Simulation summary

Q: What does LAK + Landauer transport give for Mo impurity at the bcc W Σ9 (114)[1-10] symmetric tilt GB (substitutional solute on the W site, 1.17 atoms nm⁻²) (remark: the same calculation in r2SCAN missed its lab check on pure metals' clean boundaries; may not be converged)?
A: The solute contribution to the specific grain boundary resistance is 0 fΩ m², the RA product is 1.55 fΩ m², the average reflection probability R is 54.2 % and the Landauer conductance per unit cross-sectional area is 0.3505 ×10¹⁵ S/m².

Task: estimate the HSE06 result for niobium on the zirconium site in monoclinic zirconia (charge 0, spin 1/2, about C1 symmetry, nucleus: Nb with 7 O at 2.00 to 2.27 Å, part of the defect and with the most spin) (remark: transition-metal guests' couplings missed their lab check; much of the isotropic part may be the PAW potential's error; the PAW potential put a test molecule's isotropic part far off; the orbital term is left out, and may be large).
Answer: principal component of A(⁹³Nb) with the smallest absolute value -24.2 MHz, intermediate-magnitude principal value of the ⁹³Nb hyperfine tensor -346 MHz, largest-magnitude principal value of the ⁹³Nb hyperfine tensor -374 MHz and core-polarisation contribution to A_iso(⁹³Nb) -49.4 MHz

Task: estimate the r2SCAN on HSE06 geometries result for lithium on the gallium site complexed with oxygen on the nitrogen site in gallium nitride (charge 0, spin 1/2, about Cs symmetry, nucleus: N with 4 Ga at 1.95 to 1.96 Å, 2.99 Å from the atom with the most spin, mean of 2 alike) (remark: in a test radical the isotropic part was over 25% off the all-electron value).
Answer: ¹⁴N isotropic hyperfine coupling constant 4.61 MHz and ¹⁴N anisotropic hyperfine constant b (A∥ = a + 2b) 2.80 MHz

Task: estimate the ωB97M-V/C-PCM//B3LYP-D4 result for the aqueous cleavage of the Hf-O bond of Hf(OH)3-OTi(OH)3 (a cluster model of doped or mixed HfO2) by F⁻ (1 M etchant, 3 more waters treated explicitly, bond from the metal to the incoming group forms first) (remark: this method missed its lab check; the metal has fewer neighbors than in many solids, so may react far more easily than its film; the metal may hold too few waters; ωB97M-V's barriers on metals are below measured ones; forms with a further bridge, which can be much lower, were left out).
Answer: activation free energy at 25 °C (largest rise from the reactants or any earlier minimum) 66.1 kJ mol⁻¹ and log10 of the Eyring rate constant per bond (s⁻¹) at 25 °C and 1 M etchant 1.2

Q: What does PBEsol ΔSCF on r2SCAN+rVV10 geometries give for a Zn atom (in C2H5Zn; bonded to C, and to 3 Pt of the surface) of the adsorbed product of the step ZnEt2 → ZnEt* + Et* on bare Pt(111) surface (at a coverage of 0.94/nm²) (remark: not checked against measurements; the program warned about the relaxation's electronic state; the product may have lower forms)?
A: The work-function-corrected Zn 2p3/2 core-level shift relative to Zn bonded to 2 C in gaseous ZnEt2 (adsorbate-free surface Φ added) is -1.89 eV.

Q: What does r2SCAN+rVV10 give for the band of the skeletal bend at C bonded to three C (mixed with the skeletal bend at CH bonded to two C and Ir; skeletal bend at CH bonded to two C and Pt; one mode per cell) at the reacting site after the step Pt(MeCp)Me3 → Pt(MeCp)Me2* + Me* on pristine Ir(111) (1.0 nm² surface cell) (remark: such values missed their lab check in r2SCAN+rVV10; other bonds also changed, which the equation doesn't show; the product may have lower forms)?
A: The harmonic frequency is 364 cm^-1 and the harmonic freq. (deuterated, H → D) is 333 cm^-1.

Q: What does PBEsol on r2SCAN geometries give for an added La atom in a-SiCN:H (H content 21 at.%) (cell average, taking the minimum-energy configuration from each cell) (remark: not checked against measurements; the glass is a bond-switching model; the guest binds to a flaw of the glass in some cells)?
A: The (1+/0) thermodynamic transition level above the valence band edge is 1.91 eV.

Task: estimate the r2SCAN+rVV10 result for the etch step (*NH)2(*O)Si(OH) + HF(g) + NH3(g) → (*NH)(*O)SiF(OH) + *NH2 + NH3(g) (HF breaking the Si-N back bond, with NH3 as the proton's relay) on NH2/OH/NH-terminated a-Si2N2O (1.7, 3.4 and 3.4 groups/nm², respectively) (attack on the 1.73 Å bond of the Si with pre-reaction bonds to O (1.62, 1.66 Å) and N (1.70, 1.73 Å), in a cell of 1.18 nm²) (remark: not checked against measurements; its edge-sharing tetrahedra may be unusually reactive; one patch of a glass that a learned potential made; one site of one small amorphous model; the surface is metastable, as it has a lower form).
Answer: overall reaction energy (isolated reactants to isolated products) -1.29 eV, final-state energy relative to the separated reactants (products still adsorbed) -1.49 eV and energy required to desorb the volatile reaction product 0.20 eV

Q: What does HSE06-D3(BJ)//r2SCAN+rVV10 give for the reaction PbBr* + F* → Pb vacancy + PbFBr(g) at a top Pb atom (originally bonded to 7 F) on (111)-oriented β-PbF2 surface (1.35 nm² supercell) (remark: not checked against measurements; may include a rearrangement of the surface; the vacancy's form may be peculiar to r2SCAN+rVV10)?
A: The desorption energy of the volatile etch product is 3.04 eV.

Q: What does RPBE//rev-vdW-DF2 give for the reaction MoCp(CO)2(NO)* → MoCp(CO)(NO)* + CO* on Mo(111) (remark: an adsorbate's ring lies on the surface, and has nearly left its metal; it probably has a faster way to split)?
A: The energy barrier for the surface reaction from the adsorbed initial state is 0.08 eV.

Q: What does HSE06 give for a silicon-on-carbon antisite defect complexed with a carbon-site vacancy in 4H-silicon carbide (space group P6_3mc) (C(k) and C(k) sites, total magnetization 1 μ_B (q = -1) and 0 μ_B (q = -2)) (remark: the same atoms are lower as another defect; it has rearranged away from the named sites; such values missed their lab check)?
A: The lattice relaxation energy in charge state -1, starting from the relaxed structure of charge state -2 is 0.61 eV and the lattice relaxation energy in charge state -2, starting from the relaxed structure of charge state -1 is 0.69 eV.

Q: What does r2SCAN ΔSCF give for an O atom (neighbours Ga at 1.84 Å (which has 4 O), Ga at 1.87 Å (5 O), Ga at 1.89 Å (6 O)) in amorphous indium gallium oxide with an atomic In:Ga ratio of 1:2 (defect-free, melt-quenched sample 6) (remark: not checked against measurements; a learned potential made the glass)?
A: The ΔE_B(O 1s) with respect to the pristine-film O average is -0.47 eV.

Task: estimate the r2SCAN-D4/SMD//B3LYP-D4 result for aqueous-phase rupture of the Si-H bond of the Si model Si(SiH3)F2-H by HF2⁻ accompanied by NH4⁺ (3 more waters included explicitly, 1 mol dm⁻³ etchant with its components already associated, proceeds associatively) (remark: this method missed its lab check).
Answer: G(reactant complex) − G(separated reactants) at 25 °C 22.9 kJ mol⁻¹, ΔG of the first intermediate (adduct) vs. separated reactants at 25 °C -7.5 kJ mol⁻¹, Gibbs free energy of TS2 (Si–F bond formation with H transfer) relative to the separated reactants at 25 °C 23.3 kJ mol⁻¹, Gibbs energy ΔG of the 2nd intermediate (addition complex) relative to the infinitely separated reactants at 25 °C 20.0 kJ mol⁻¹, Gibbs energy of the third transition state relative to the separated reactants, Si-H breaks and H transfer, 25 °C 11.0 kJ mol⁻¹ and Gibbs free energy of the product complex relative to the separated reactants at 25 °C -119.6 kJ mol⁻¹

Q: What does r2SCAN give for aluminum diffusing by the vacancy mechanism in hafnium diboride (space group P6/mmm) (substitutional on the Hf site, paired with V_Hf) (remark: not checked against measurements; may not be converged with the cell's size)?
A: The solute–vacancy binding enthalpy at 0 K (positive when the pair is bound) is -0.02 eV.

Task: estimate the PBEsol on HSE06 geometries result for an arsenic-on-gallium antisite defect complexed with a gallium-on-arsenic antisite defect in gallium arsenide (charge +1, spin 1/2, about Cs symmetry, nucleus: Ga with 1 Ga at 2.39 Å and 3 As at 2.45 to 2.47 Å, 2.39 Å from the atom with the most spin) (remark: probably depends on the cell's size; sensitive to the k-mesh; rough, as it's sensitive to the k-mesh; the isotropic part lacks core polarization).
Answer: isotropic hf interaction constant a of ⁶⁹Ga -33.0 MHz and Ga-69 dipolar hyperfine constant A_dip (A∥ = A_iso + 2A_dip) -0.58 MHz

Q: What does r2SCAN+rVV10 give for the Re_n cluster (n = 2) adsorbed on a 1T-phase PtSe2 monolayer (before reaction with the surface) (remark: this method missed its lab check; rests on an intact structure that is metastable against reacting with the surface)?
A: The ΔE(upright or heaped − flat-lying) is -0.38 eV.